Computed values

According to GGA-PBE, a neutral Hf-on-Ti antisite defect (HfTi) in orthorhombic TiHfSi₄ (Amm2, No. 38) (simulation box of 30 atoms) has a near-Fermi-level density of states (DOS, window half-width ≈ 0.4 eV) of 0.278 states/eV per atom.
According to GGA-PBEsol, monoclinic CaBaSb₄ (Pm, No. 6) has a near-Fermi-level density of states (DOS, window half-width ≈ 0.4 eV) of 0.297 states/eV per atom.
According to GGA-PBEsol, B2 AuMg (Pm-3m) has a near-Fermi-level density of states (DOS, window half-width ≈ 0.4 eV) of 0.278 states/eV per atom.
According to PBE+D3(BJ), Au3Ag (C2/m) has a near-Fermi-level density of states (DOS, window half-width ≈ 0.4 eV) of 0.273 states/eV per atom.
According to LDA, Sn incorporated on the Al sublattice (SnAl) in trigonal Al₂Ni (P-3m1, No. 164) (site fraction 1/18) has a near-Fermi-level density of states (DOS, window half-width ≈ 0.4 eV) of 0.421 states/eV per atom.
According to GGA-PBEsol, As incorporated on the Si sublattice (AsSi) (site 3 of 4) in monoclinic Pt₃ZrSi₄ (Pm, No. 6) (site fraction 1/16) has a near-Fermi-level density of states (DOS, window half-width ≈ 0.4 eV) of 0.473 states/eV per atom.
According to rSCAN, hexagonal TaZrB₄ (P6/mmm, No. 191) has a near-Fermi-level density of states (DOS, window half-width ≈ 0.4 eV) of 0.227 states/eV per atom.
According to GGA-PBEsol, P incorporated on the C sublattice (PC) (site 2 of 3) in rhombohedral Ti₈C₅ (R-3m, No. 166) (site fraction 1/10) has a near-Fermi-level density of states (DOS, window half-width ≈ 0.4 eV) of 0.491 states/eV per atom.
At the optB88-vdW level, hexagonal Nb₃TaN₄ (P-6m2, No. 187) shows a near-Fermi-level density of states (DOS, window half-width ≈ 0.4 eV) of 0.113 states/eV per atom.
At the rev-vdW-DF2 level, trigonal Sn₂AgPd₂ (P3m1, No. 156) shows a near-Fermi-level density of states (DOS, window half-width ≈ 0.4 eV) of 0.314 states/eV per atom.
At the r²SCAN+D3(BJ)-ATM level, Ti incorporated on the Hf sublattice (TiHf) (site 4 of 5) in trigonal NbHf₅CN₅ (P3m1, No. 156) (site fraction 1/15) shows a near-Fermi-level density of states (DOS, window half-width ≈ 0.4 eV) of 0.300 states/eV per atom.
At the rev-vdW-DF2 level, a neutral Nb-on-Ta antisite (site 5 of 5) in Ta5NbN6 (Pm) (24-atom cell) shows a near-Fermi-level density of states (DOS, window half-width ≈ 0.4 eV) of 0.117 states/eV per atom.
According to r²SCAN+rVV10, monoclinic AlGa₂BN₂As₂ (Pm, No. 6) has a near-Fermi-level density of states (DOS, window half-width ≈ 0.4 eV) of 0.082 states/eV per atom.
At the r²SCAN level, Nb3In (Pm-3n) shows a near-Fermi-level density of states (DOS, window half-width ≈ 0.4 eV) of 1.265 states/eV per atom.
At the SCAN level, TaNb4VN6 (P-6) shows a near-Fermi-level density of states (DOS, window half-width ≈ 0.4 eV) of 0.195 states/eV per atom and a formation energy referenced to the P-6 phases of Ta₅VN₆ and Nb₅VN₆ of 3.096 meV atom⁻¹.
According to GGA-PBE, orthorhombic NbTaTi₂O₈ (C222, No. 21) (remark: doubtful) has a near-Fermi-level density of states (DOS, window half-width ≈ 0.4 eV) of 0.516 states/eV per atom and an electron spin polarization in an energy window around EF of 63.51 %.
At the GGA-PBEsol level, orthorhombic Nb₃BC (Pmc2₁, No. 26) shows a near-Fermi-level density of states (DOS, window half-width ≈ 0.4 eV) of 0.349 states/eV per atom and a formation energy referenced to the P4/mbm phases of Nb₃B₂ and Nb₃C₂ of -9.884 meV atom⁻¹.
At the GGA-PBEsol level, Au5CuSn6 (R-3) shows a near-Fermi-level density of states (DOS, window half-width ≈ 0.4 eV) of 0.341 states/eV per atom.
According to GGA-PBE, TiTaMo4 (Amm2) has a near-Fermi-level density of states (DOS, window half-width ≈ 0.4 eV) of 0.717 states/eV per atom.
At the TPSS level, δ-Pd2Al3 (P-3m1) shows a near-Fermi-level density of states (DOS, window half-width ≈ 0.4 eV) of 0.247 states/eV per atom.
According to GGA-PBEsol, trigonal Zn₆Sr₃As₂PSb₃ (P31m, No. 157) has a near-Fermi-level density of states (DOS, window half-width ≈ 0.4 eV) of 0.065 states/eV per atom and a formation energy referenced to the P3m1 phases of SrZn₂AsSb and SrZn₂PSb of -0.441 meV atom⁻¹.
According to GGA-PBEsol, a neutral Li vacancy (14-fold site) in Li2Ga (Cmcm) (36-atom cell) has a near-Fermi-level density of states (DOS, window half-width ≈ 0.4 eV) of 0.264 states/eV per atom.
According to GGA-PBE, tetragonal Ga₂Cu₂Se₃S (I4/mmm, No. 139) has a near-Fermi-level density of states (DOS, window half-width ≈ 0.4 eV) of 0.386 states/eV per atom.
According to PW91, monoclinic WMo₂TiGe₈ (Pm, No. 6) has a near-Fermi-level density of states (DOS, window half-width ≈ 0.4 eV) of 0.352 states/eV per atom.